crystal; symmetry; case; functional; net unpaired spin on all calcium atoms combined [electrons]; net unpaired spin on all hafnium atoms combined [electrons]; net unpaired spin on all oxygen atoms combined [electrons]; net unpaired spin on all tungsten atoms combined [electrons]
monoclinic hafnium oxide; P2₁/c; complex formed by Ca incorporated on the Hf sublattice and W incorporated on the Hf sublattice (Ca_Hf–W_Hf), charge -2, spin 1, about C1 symmetry; PBEsol on HSE06 geometries; 0.00; 0.14; 0.51; 1.34